Simulation summary

[r2SCAN+rVV10] amorphous HfOF2, top Hf atom (originally bonded to 6 F) carrying 3 NMe2 (the surface has 3 F fewer), 1.39 nm² cell (remark: one site of one small amorphous model): q_Bader(Hf) = 2.66 e, sum of the Bader charges of the ligands = -1.59 e, Δz(Hf), outward positive = -0.03 Å, shortest Hf–surface bond length = 2.04 Å, residual coordination number of the Hf atom to the surface = 2
[r2SCAN meta-GGA] cubic lanthanum oxide (Ia-3, No. 206), Hf dopant on a La site, Wyckoff 8a site, 6-fold coordinated by O, mean neighbour distance 2.45 Å: Bader charge of the Hf atom in charge state +1 = 2.70 e